DFT results

compound  symmetry  theory  remark  DOS within ~0.2 eV of E_F [states/eV per atom]
monoclinic Ru3Cu2Al5  P2/m, #10  PBEsol  doubtful  0.291